amorphous Si₃N₄ with one added Ti atom (net charge +4, mean of per-cell minimum-energy sites) was studied in r2SCAN meta-GGA (remark: this method missed its lab check; a learned potential made the glass; the guest binds to a flaw of the glass in some cells), where its shortest interatomic distance from Ti equals 1.88 Å.
Ti substituting for Ga at an undissociated basal screw dislocation in GaN [P6₃mc] (Burgers vector 1/3⟨11-20⟩, line along ⟨11-20⟩, core structure: shuffle set, in the middle of a six-membered ring, one defect per 12.7 Å of line) was studied in r2SCAN meta-GGA, where its nearest-neighbor distance of Ti at the dislocation core, charge state +1 equals 1.85 Å, its net atomic charge of Ti at the dislocation core from Löwdin population analysis, charge state +1 equals 1.30 e, its separation between the most favourable binding site and the centre of the dislocation core in charge state +1 equals 1.9 Å and its excess Voronoi cell volume in the defect-free core at its preferred segregation site (charge state +1) equals 2.1 %.